SrCuTaS4 (P21/m), (110) surface, 9.2 Å film
functional: DFT-r2SCAN
EA: 4.61 eV

Ti-Ni-Al compound Ti₆Ni₇Al₁₆ (#225)
functional: DFT-HSE06
DOS within ~0.4 eV of E_F: 0.272 states/eV per atom

Cs-Rb-K-Bi compound Cs₃RbK₂Bi₂ (#156), neutral F interstitial (Fᵢ), 32-atom cell
functional: DFT-PBEsol
maximum host-atom displacement Δr_max: 0.613 Å

Ni-Cu compound Ni₃Cu (#65), neutral vacancy on the Ni sublattice (V(Ni)) (next to 4 Cu and 8 Ni), 32-atom cell, Ni-rich
functional: SevenNet-l3i5 (machine-learned potential)
E_form: 1.16 eV

Cr-Al compound Cr₂Al (#164)
functional: PBEsol+DMFT
highest long-lived on-site d-electron moment in the paramagnetic (PM) phase: 0.165 μ_B
max. instantaneous d moment: 1.944 μ_B
mass enhancement factor: 1.276

Cd₂GeSiP₄ (#82)
functional: MACE-MPA-0+D3(BJ) (machine-learned potential)
atomic volume: 21.7 Å³/atom

Sr2IrPtSn4 (Amm2)
functional: HISS+SOC
calculated VBM–CBM gap: 0.00 eV

barium zinc silicide (BaZn₂Si₂) (#139)
functional: DFT-HSE06
DOS within ~0.4 eV of E_F: 0.149 states/eV per atom

Au-Cu-Sn compound AuCu₅Sn₄ (#1), neutral H interstitial (Hᵢ), 30-atom cell
functional: DFT-HSE06
DOS within ~0.4 eV of E_F: 0.251 states/eV per atom

Zr₄HfC₄N (#139), (001)-oriented surface, 11.6 Å film
functional: DFT-r2SCAN
E_surf: 1.84 J/m^2

calcium yttrium telluride (CaY₂Te₃), (010) film, about 9 Å thick, with Pb for the outermost Ca
functional: rMS-RPBEl
DOS within ~0.2 eV of E_F: 0.666 states/eV per atom

YbHg2, (11-20) film, about 10 Å thick, with Au for the outermost Hg
functional: DFT-HSE06
calculated VBM–CBM gap: 0.00 eV

SnGeBi₂Se₅ (#8)
functional: HISS+SOC
calculated E_g^dir: 0.317 eV

CrSc₂SbO₈ (#65), neutral Li interstitial (Liᵢ), 24-atom cell
functional: DFT (LDA)
calculated gap between the highest occupied and lowest unoccupied levels: 0.000 eV

Sc4HfAl2 (R-3m), (0001) surface, 7.3 Å film
functional: DFT-HSE06
workfunction: 2.93 eV

HfSrB₂C₂ (#164)
functional: PET-MAD-S 1.6 (machine-learned potential)
lowest zone-centre optic mode frequency (negative when imaginary): 124.3 cm^-1